Calculated properties

Calculations on Y at the Σ7 (321)[-111] symmetric tilt grain boundary in bcc Mo (solute swapped for a Mo atom 3.6 Å from the plane of the boundary, one per 0.93 nm² of boundary area) with r²SCAN (remark: this method missed its lab check) yield a segregation energy relative to a substitutional site in bulk Mo (negative = favorable segregation) of -0.23 eV.